Task: estimate the r2SCAN result for Hf3Pt12Sn [P4/mmm].
Answer: ε2^inter(0.5 eV) 12, ε2^inter(0.75 eV) 14, ε2^inter(1 eV) 17, ε2^inter(1.25 eV) 25, ε2^inter(1.5 eV) 32 and ε2^inter(2 eV) 38

Task: estimate the r²SCAN+U result for trigonal KCoScF6 [P312].
Answer: spacing between the uppermost valence band and the next one of like spin 0.00 eV and depth of the opposite-spin valence-band top below the VBM 0.92 eV

Q: What does r²SCAN+rVV10 give for La3BiS2 [P-3m1]?
A: The average QTAIM atomic volume of La is 23.6 Å^3, the average QTAIM atomic volume of Bi is 42.5 Å^3 and the average QTAIM atomic volume of S is 29.2 Å^3.

Task: estimate the r²SCAN+U result for triclinic VP2O7 [P-1].
Answer: largest on-site spin moment (sphere-integrated) 0.80 Bohr magnetons

Q: What does r²SCAN shifted to the HSE06 gap give for monoclinic LiRa3IrO6 [C2/c]?
A: The principal refractive index at 589 nm approximately along b* is 2.26, the refractive index at 27° from [001] at a wavelength of 589 nm is 2.20 and the n (λ = 589 nm, E at 32° to a) is 3.13.

Q: What does r2SCAN give for orthorhombic Ca8Al2Bi [Immm]?
A: The average QTAIM atomic volume of Ca is 19.6 Å^3, the average QTAIM atomic volume of Al is 66.2 Å^3 and the average QTAIM atomic volume of Bi is 64.4 Å^3.

Q: What does r²SCAN+rVV10 give for orthorhombic BaBr2 [Pnma]?
A: The C11 is 43.1 GPa, the C12 is 23.6 GPa, the C13 is 20.6 GPa, the C22 is 41.7 GPa, the C23 is 25.4 GPa and the C33 is 54.9 GPa.

Task: estimate the r²SCAN+U result for triclinic V2OF5 [P1].
Answer: E_VBM − E_VBM(opposite spin) 2.82 eV and absolute difference between majority- and minority-spin CBM energies 1.06 eV